First-principles data

- rhombohedral molybdenum(IV) sulfide, Ta_i defect: DD-RSH-CAM shortest Ta–S bond length, q = +3 2.43 Å, shortest Ta–S bond length, q = +2 2.38 Å, shortest Ta–S bond length, q = 0 2.36 Å